Bi1 Se4 V1 (No. 63) was studied in r2SCAN, where its mass density equals 5.089 g cm⁻³, its nearest-neighbor distance averaged over all atoms equals 2.343 Å, its cell parameter a equals 9.256 Å, its lattice constant b equals 8.149 Å, its length of lattice vector c equals 9.964 Å and its ⟨d⟩ from the V site to its 4 NNs equals 2.278 Å.
Within r2SCAN, Ga1 In3 Sb4 (No. 160) is found to have a mass density of 5.556 g cm⁻³, a nearest-neighbor distance averaged over all atoms of 2.769 Å, a cell parameter a of 4.564 Å, a length of lattice vector c of 44.79 Å and a ⟨d⟩ from the Sb site to its 4 NNs of 2.797 Å.
S1 Se1 V1 (No. 187) was studied in PBE+D3(BJ), where its mass density equals 5.066 g cm⁻³, its nearest-neighbor distance averaged over all atoms equals 2.409 Å, its cell parameter a equals 3.210 Å, its length of lattice vector c equals 11.90 Å and its ⟨d⟩ from the V site to its 6 NNs equals 2.409 Å.
Within PBE+D3(BJ), Mo1 Pt1 S4 (No. 187) is found to have a mass density of 6.475 g cm⁻³, a nearest-neighbor distance averaged over all atoms of 2.421 Å, a cell parameter a of 3.245 Å, a length of lattice vector c of 11.79 Å and a ⟨d⟩ from the Pt site to its 6 NNs of 2.419 Å.
Li2 Pb1 Rb1 Se4 (No. 107) was studied in LDA, where its mass density equals 5.639 g cm⁻³, its nearest-neighbor distance averaged over all atoms equals 2.741 Å, its cell parameter a equals 3.991 Å, its length of lattice vector c equals 23.01 Å and its ⟨d⟩ from the Pb site to its 12 NNs equals 3.273 Å.
When CdTe (cubic, F-43m) is measured, the density is 5.87 g/cm³ (300 K). CdTe (P6422) was studied in PBEsol, where its mass density equals 6.563 g cm⁻³, its nearest-neighbor distance averaged over all atoms equals 2.837 Å, its cell parameter a equals 4.526 Å and its ⟨d⟩ from the Cd site to its 4 NNs equals 2.837 Å.
Within PBE+D3(BJ), Cu1 O2 Sn1 (No. 74) (remark: not the ground state) is found to have a mass density of 5.322 g cm⁻³, a nearest-neighbor distance averaged over all atoms of 2.025 Å, a cell parameter a of 5.375 Å, a lattice constant b of 5.467 Å, a length of lattice vector c of 9.100 Å and a ⟨d⟩ from the Cu site to its 4 NNs of 1.951 Å.
Within PBE, Cr1 O6 Sr2 V1 (No. 123) (P4/mmm chemical order, 33% hetero-pairs) is found to have a mass density of 5.394 g cm⁻³ and a nearest-neighbor distance averaged over all atoms of 2.070 Å.
Within rev-vdW-DF2, Zn2Ge3Pb3O8 (P4mm) is found to have a mass density of 6.806 g cm⁻³, a nearest-neighbor distance averaged over all atoms of 2.124 Å, a cell parameter a of 3.867 Å, a length of lattice vector c of 17.91 Å and a ⟨d⟩ from the Pb site to its 4 NNs of 2.313 Å.
TiVMoSi6 (P2) was studied in r2SCAN, where its mass density equals 5.049 g cm⁻³, its nearest-neighbor distance averaged over all atoms equals 2.499 Å, its cell parameter a equals 4.624 Å, its lattice constant b equals 6.414 Å, its length of lattice vector c equals 4.641 Å and its β (conventional cell) equals 119.8 deg.
Within PBEsol, FePtB2 (Amm2) is found to have a mass density of 12.25 g cm⁻³, a nearest-neighbor distance averaged over all atoms of 2.016 Å, a cell parameter a of 3.164 Å, a lattice constant b of 3.112 Å, a length of lattice vector c of 7.506 Å and a ⟨d⟩ from the Pt site to its 7 NNs of 2.265 Å.
Ge1 Si1 Zr2 (No. 47) was studied in PBEsol, where its mass density equals 6.482 g cm⁻³, its nearest-neighbor distance averaged over all atoms equals 2.732 Å, its cell parameter a equals 3.809 Å, its lattice constant b equals 3.918 Å, its length of lattice vector c equals 4.861 Å and its ⟨d⟩ from the Zr site to its 12 NNs equals 2.980 Å.
EuAg3 (Fm-3m) was studied in PBEsol, where its mass density equals 9.465 g cm⁻³, its nearest-neighbor distance averaged over all atoms equals 3.004 Å, its cell parameter a equals 6.936 Å and its ⟨d⟩ from the Ag site to its 8 NNs equals 3.004 Å.
Within PBE, GeScInTe4 (Cccm) is found to have a mass density of 5.789 g cm⁻³, a nearest-neighbor distance averaged over all atoms of 2.951 Å, a cell parameter a of 8.331 Å, a lattice constant b of 12.08 Å and a length of lattice vector c of 8.466 Å.
Pb3 S3 Se2 Zn2 (No. 8) was studied in r2SCAN, where its mass density equals 6.142 g cm⁻³, its nearest-neighbor distance averaged over all atoms equals 2.491 Å, its cell parameter a equals 16.17 Å, its lattice constant b equals 4.054 Å, its length of lattice vector c equals 11.16 Å and its β (conventional cell) equals 131.9 deg.
Within PBE+D3(BJ), As1 Bi1 Te1 (No. 156) is found to have a mass density of 7.919 g cm⁻³, a nearest-neighbor distance averaged over all atoms of 2.899 Å, a cell parameter a of 4.191 Å, a length of lattice vector c of 17.02 Å and a d$_{avg}$ (As site to first-shell neighbours) of 2.874 Å.